Calculated properties

[r2SCAN, averaged at 300 K] Tl2FeIF4 (P21/c, no. 14): avg. m_h* = 0.60 m0
[optB86b-vdW] CaMg4Sb2Te2 (R-3m, no. 166): E_f = -0.78 eV atom⁻¹
[DFT-HSE06] Cs3YSb2O6 (P-3m1): calculated smallest direct band-gap energy E_g,dir = 3.89 eV
[DFT-r2SCAN] ThMn2Al2Si (Cmmm, no. 65) (remark: the magnetic order is undecided): magnetic moment per atom = 1.01 μ_B/atom
[r2SCAN+rVV10] CsSn2Br5 (I4/mcm, no. 140): energy separation between the highest and second-highest valence bands at the VBM k-point = 0.27 eV, minimum energy separation to the next conduction band for states near the CBM = 0.45 eV, minimum splitting between the top two valence bands near the VBM = 0.00 eV
[r2SCAN+rVV10, for the best-conducting or the mean polarisation] YSeS (Cmcm): energy of the first plasmon for the polarisation of highest conductivity or averaged over polarisations = 2.78 eV
[DFT-HSE06] Hg3In2Se6 (C2, no. 5): calculated smallest direct band-gap energy E_g,dir = 0.88 eV
[DFT-PBEsol] Sr2ThS3 (P-3m1, no. 164): E_f = -2.04 eV atom⁻¹